third transition state in the aqueous cleavage of the Ga-O bond of Ga(OH)2(H2O)-OSi(OH)3 (a cluster model of a silicate of Ga) by HF with H3O⁺, 3 further explicit waters, etchant at 1 mol/L, its parts already together, a path on which the metal first binds the new group; at this point: Ga-O breaks
functional: ωB97M-V/SMD//B3LYP-D4
Wiberg bond index of the Ga–O bond to the leaving group: 0.10

intermediate (INT) along the aqueous-phase pathway for Ga–O bond breaking by F⁻ in the GaF<sub>2</sub>(H<sub>2</sub>O)-OGa(OH)<sub>2</sub>(H<sub>2</sub>O) cluster model of Ga<sub>2</sub>O<sub>3</sub>, 3 further explicit waters, etchant at 1 mol/L, a path on which the metal first binds the new group; at this point: with the bond whole and a new group other than water on the metal
functional: ωB97M-V/SMD//B3LYP-D4
Wiberg bond index of the Ga–O bond to the leaving group: 0.39